Calculated properties

## bare C54-TiSi2(001), recoil ejection of Ti from the surface, one trajectory following a 7.239 eV push of Ti directly away from the surface along its normal, 2 Ti-Ti and 8 Ti-Si bonds holding it, 0.07 Å beneath the uppermost atom, 1.57 nm² cell at 0 K
r2SCAN molecular dynamics results
kinetic energy of the Ti along the normal (at 9.79 fs): 6.41 eV
kinetic energy of the Ti along the normal (at 20.92 fs): 5.14 eV
kinetic energy of the Ti along the normal (at 33.46 fs): 3.88 eV
kinetic energy of the Ti along the normal (at 45.49 fs): 2.92 eV
kinetic energy of the Ti along the normal (at 62.5 fs): 1.99 eV
kinetic energy of the Ti along the normal (at 79.49 fs): 1.41 eV

## Hf1 O4 Si1 (space group I4₁/amd), nearest-neighbor Ti_{Hf}–Si_{Hf} pair, charge +1, spin 1/2, about C1 symmetry, nucleus: Si with 5 O at 1.72 to 1.85 Å and 1 Si at 2.53 Å, part of the defect, 3.05 Å from the atom with the most spin
PBEsol on HSE06 geometries results
remark: the isotropic part lacks core polarization
isotropic ²⁹Si hyperfine coupling a: 2.33 MHz
axial ²⁹Si hyperfine coupling b (A∥ = a + 2b): -0.29 MHz

## ZrSe₂ monolayer supported on a polar α-In₂Se₃-like Ga₂Se₃ monolayer, commensurate 1×1/1×1 heterobilayer, strain applied to the polar layer, whose dipole points at ZrSe₂ on its 4-fold coordinated face
rev-vdW-DF2 results
remark: not checked against measurements; rough, as the gap is nearly or fully closed
electrostatic potential step (vacuum above minus below): 0.725 V

## SiH₃CH₃* → SiH₂CH₃* + H* over Si-terminated TaSi₂(101̄2) in the presence of 3.9 N(CH₃)₂ per nm², supercell area of 1.53 nm²
harmonic transition-state theory on rev-vdW-DF2 results
remark: this method missed its lab check on clean surfaces' barriers; the surface itself rearranges; the layer rearranges into a higher form than its reference, and a lower one may exist; getting through the layer probably has a higher barrier
log10 of the backward rate constant in s⁻¹ (300 °C, per site at unit coverages): 5.4
log10 of the reaction probability per collision from the gas (300 °C, if the layer doesn't block it): -2.0

## SiH₂(CH₃)(N(CH₃)₂)(g) + SiH₄(g) → SiH₃N(CH₃)₂(g) + SiH₃CH₃(g)
transition-state theory with Eckart tunneling on r2SCAN-D4//ωB97X-D3(BJ) results
remark: not checked against measurements
log10 of the rate constant in cm³ molecule⁻¹ s⁻¹ (100 °C, high-pressure limit): -49.3
log10 of the rate constant in cm³ molecule⁻¹ s⁻¹ (200 °C, high-pressure limit): -41.9
log10 of the rate constant in cm³ molecule⁻¹ s⁻¹ (300 °C, high-pressure limit): -37.0
log10 of the rate constant in cm³ molecule⁻¹ s⁻¹ (400 °C, high-pressure limit): -33.6

## C1 Zr1 (space group Fm3̄m), Fe dissolved, rich limits from the elemental reference phases or the onset of spontaneous vacancy formation, neglecting secondary compound phases
optB86b-vdW on r2SCAN geometries results
remark: the same calculation in r2SCAN missed its lab check
equilibrium activation energy of diffusion by C vacancies, from its most stable site (Zr-rich): 1.82 eV
equilibrium activation energy of diffusion by C vacancies, from its most stable site (C-rich): 5.32 eV

## reaction AlCl3* → AlCl2* + Cl* on Al-terminated γ-TiAl(110) precovered with 4.4 N(CH3)2 per nm², supercell area of 1.37 nm²
harmonic transition-state theory on r2SCAN+rVV10//rev-vdW-DF2 results
remark: the same calculation in rev-vdW-DF2 missed its lab check on clean surfaces' barriers; the surface itself rearranges; the layer rearranges into a higher form than its reference, and a lower one may exist; the saddle has no imaginary mode on a rigid slab; the slab's lower magnetic state isn't used; may be too fast, as any rise to the separated fragments isn't counted
log10 of the forward rate constant in s⁻¹ (200 °C): 9.4
log10 of the forward rate constant in s⁻¹ (300 °C): 9.8
log10 of the forward rate constant in s⁻¹ (400 °C): 10.2

## the transition state of the gas-phase protolysis Rh(Me-amd)(CO)2 + PH3 → Rh(PH2)(CO)2 + HMe-amd, singlet path; HMe-amd: N,N'-dimethylacetamidine, Me-amd: N,N'-dimethylacetamidinate
ωB97X-D3(BJ) results
H-N distance (forming bond): 1.56 Å
H-N Mayer bond order (forming bond): 0.18

## epitaxial Al₀.₂₅Ga₀.₇₅N on GaN(0001) with no misfit strain relaxation, N vacancy (charge +1; 6.1 Å into the Al0.25Ga0.75N from the interface at the Ga face (0001) of GaN; nearest its centre are Ga at 2.0 Å, Ga at 2.0 Å and Ga at 2.0 Å) in a stack
PBEsol on HSE06 geometries results
remark: atoms' shifts narrowly missed their lab check; one small model of the interface; the alloy is an ordered stand-in
initial-state Ga 2p binding-energy shift caused by the defect (mean over 3 atoms 2.0 Å from the defect's centre): 0.88 eV
initial-state Al 2p binding-energy shift caused by the defect (one atom 2.1 Å from the defect's centre): 1.10 eV
initial-state N 1s binding-energy shift caused by the defect (mean over 3 atoms 3.1 Å from the defect's centre): 0.50 eV
initial-state N 1s binding-energy shift caused by the defect (mean over 9 atoms 3.2 Å from the defect's centre): 0.45 eV
initial-state Al 2p binding-energy shift caused by the defect (one atom 3.2 Å from the defect's centre): 0.30 eV

## Si₂Cl₆/monolayer WS₂, freestanding, molecularly adsorbed at 0.72 per nm²
r2SCAN+rVV10 results
shortest nonbonded distance from adsorbate Cl to surface S: 3.67 Å
largest change in Si-Si bond length on adsorption: 0.031 Å
largest change in Si-Cl bond length on adsorption: 0.002 Å

## reaction CO* → C* + O* on Al-terminated RuAl(100) precovered with 11.2 CO per nm², supercell area of 1.07 nm²
rev-vdW-DF2 results
remark: this method missed its lab check on clean surfaces' barriers; an adsorbed state may be short-lived; the layer rearranges into a higher form than its reference, and a lower one may exist; the surface itself rearranges
reverse activation barrier from the separately adsorbed products: 1.45 eV

## O vacancy near the interface between monoclinic ZrO₂(001) and amorphous SiO₂, ZrO₂ on top, 6.2 Å into the amorphous SiO2 from interface 2, at a site bonded to 2 Si, Fermi level at the VBM of monoclinic ZrO2, against O2 molecules
HSE06 results
remark: one site in one model; includes a wider rearrangement of the stack; not converged with the cell's size; not checked against measurements
formation energy (charge +2): 0.07 eV

## reaction Rh(acac)(cod)* → Rh(cod)* + acac* on Rh(111) precovered with 10.2 Si per nm², 1.57 nm² cell, acac: acetylacetonate, cod: 1,5-cyclooctadiene
optB88-vdW//rev-vdW-DF2 results
remark: the same calculation in rev-vdW-DF2 missed its lab check on clean surfaces' barriers; only an estimate, as no saddle converged
energy of the transition state relative to the gas-phase reactant: -3.51 eV

## hydroxyl-terminated monoclinic-phase ZrO₂(001) carrying 7.5 bridging OH groups per nm², after 7.5 OH groups per nm² were each replaced by one F, reaction OH(surface) + HF(g) → F(surface) + H2O(g), 1.07 nm² supercell
rev-vdW-DF2//r2SCAN+rVV10 results
remark: not checked against measurements
mean reaction energy (from zero up to this coverage): -0.38 eV
mean reaction energy (from 5.6 per nm² up to this coverage): -0.34 eV

## Al3 Os2 (space group I4/mmm), O at a vacancy of Os near Os on Al's site, replacing one 2a Al atom
r2SCAN + defect scattering theory results
remark: not checked against measurements; spin-orbit coupling would change it; it's magnetic in only some functionals
residual resistivity in the dilute limit (averaged over directions): 99.4 μΩ cm per at.%
residual resistivity in the dilute limit (along a): 54.8 μΩ cm per at.%
residual resistivity in the dilute limit (along c): 188 μΩ cm per at.%

## reaction Al(hfac)(CH3)2* → Al(CH3)2* + hfac* on Al/Cu-terminated θ-CuAl2(101), hfac: hexafluoroacetylacetonate
rev-vdW-DF2 results
remark: this method puts whole depositions too far uphill; the surface itself rearranges
reaction energy (each species adsorbed separately): 0.69 eV

## CH₃CH(CH₃)NH₂ adsorbate on Al/Cu-terminated η2-CuAl(001) slab (axes b < c < a)
optB88-vdW//rev-vdW-DF2 results
remark: the same calculation in rev-vdW-DF2 missed its lab check on binding energies
harmonic free energy of adsorption at 10 Pa (200 °C): -0.19 eV
harmonic free energy of adsorption at 10 Pa (300 °C): 0.06 eV
harmonic free energy of adsorption at 10 Pa (400 °C): 0.31 eV

## additional C atom in a-Al₆₀Ti₄₀, in one cell, at the highest saddle of the easiest endless path, with nearby atoms Ti 1.97, Ti 1.97, Ti 2.00, Al 2.07 Å away, without zero-point energy
PBEsol on rescaled r2SCAN geometries results
remark: not checked against measurements; for H in metallic glasses such barriers are mostly above the measured ones; a learned potential made the glass
activation energy of permeation (per atom, from diamond): 0.95 eV
activation energy of diffusion: 2.18 eV

## fluorinated monoclinic HfO2(-111), with 18.3 F per nm², F atom (bonded to Si, and to Hf of the surface) of intact adsorbed SiF4, coverage 0.76 per nm²
r2SCAN on r2SCAN+rVV10 geometries results
remark: the surface is metastable, as it has a lower form
Bader charge of F (ground state): -0.83 e
Bader charge of F (with the core hole, counting its charge): -0.02 e
adsorbate's gain of Bader electrons with the core hole (which overstates the charge transfer): 0.07

## bare anatase TiO₂(101) surface, reaction Ti* + CF3COOH(g) → Ti(CF3COO)* + H* (on O) at a top Ti atom (originally bonded to 5 O), 1.55 nm² supercell
r2SCAN+rVV10 results
remark: not checked against measurements
reaction energy of the ligand's uptake: -1.54 eV

## rutile GeO₂, Ag_{Ge}, charge -1, spin 1, about D2h symmetry, nucleus: Ge with 6 O at 1.82 to 1.93 Å, 2.91 Å from the atom with the most spin, mean of 2 alike
HSE06 results
remark: the isotropic part lacks core polarization
principal ⁷³Ge hyperfine value (smallest in size): 5.12 MHz
principal ⁷³Ge hyperfine value (middle in size): 5.26 MHz
principal ⁷³Ge hyperfine value (largest in size): 5.37 MHz

## (0001)-oriented wurtzite-phase ZnO, surface-hydroxylated to 5.6 bridging OH groups/nm², surface O atom (bonded to H and 2 Zn; donating an H bond to O; 0.2 Å above the adsorbate-free surface's top heavy atom; one of 2 alike) beside intact adsorbed N2H4, coverage 0.92 × 10¹⁴ cm⁻²
r2SCAN ΔSCF on r2SCAN+rVV10 geometries results
remark: the slab has an unscreened polarization field; a bond of the surface opens
final-state (screening) part of the O 1s shift (relative to the substrate's own line): 0.92 eV

## Co(CH₂CHCH₂)(CO)₃(ads) → Co(CH₂CHCH₂)(CO)₂(ads) + CO(ads) on CoSi₂(111) (Si termination, H precoverage 8.1 nm⁻²), supercell area of 1.49 nm²
optB88-vdW//rev-vdW-DF2 results
remark: the same calculation in rev-vdW-DF2 missed its lab check on clean surfaces' barriers; the layer has a lower arrangement that the search missed; any barrier to entering the layer is left out
energy of the transition state relative to the gas-phase reactant: -1.31 eV

## (0001)-oriented alpha-quartz SiO₂ substrate with 9.7 geminal surface hydroxyls per nm², ordered monolayer of the silanetriol C6H3F5O3Si (O-H* + R-Si(OH)3 → O-Si(OH)2R* + H2O, R = pentafluorophenyl), 3.25 molecules/nm², 2 per cell
rev-vdW-DF2 results
remark: the silanes aren't cross-linked; includes a rearrangement of the surface
mean number of bonds to the surface: 1 per molecule
mean bond length from the molecule's Si to the surface's O: 1.64 Å